Pt3Te2Se4 (space group Cm)
functional: BEEF-vdW
V/N: 23.9 Å3/atom

Pb3MoO6 (space group R-3), on the lattice of Ca3MoO6
functional: GGA-PBEsol
minimum optical phonon frequency ω_min at the Γ point (imaginary modes negative): 47.89 cm^-1

Ge3CO8 (space group C2)
functional: GGA-PBEsol
bulk modulus B0: 45 GPa

TiPdP (space group P-62m)
functional: PET-OMat-S (machine-learned potential)
Hill-averaged shear modulus GH: 58.99 GPa
Young's modulus E in the Hill approximation: 157.3 GPa
C11: 231.8 GPa
C12: 123.1 GPa
C13: 131.7 GPa
C33: 187.9 GPa